Calculated properties

At the r2SCAN level, MgIr₂Sn₂ in Pmmn shows a bulk modulus K of 140 GPa. According to r²SCAN+rVV10, SmSI-type hafnium nitride chloride has a bulk modulus K of 58 GPa. At the r2SCAN level, NdMnSbO in P4/nmm shows a bulk modulus K of 68 GPa. According to r2SCAN, CrCo₂Ni₆ in Fmmm has a bulk modulus K of 198 GPa. According to r2SCAN, uranium oxytelluride in P4/nmm has a bulk modulus K of 63 GPa. At the r2SCAN level, ScRh₂Ir in Cmmm shows a bulk modulus K of 229 GPa. According to r2SCAN, La₂IrZn₂ in C2/m has a bulk modulus K of 62 GPa. According to r2SCAN, Hf₄AlAs in I422 has a bulk modulus K of 135 GPa.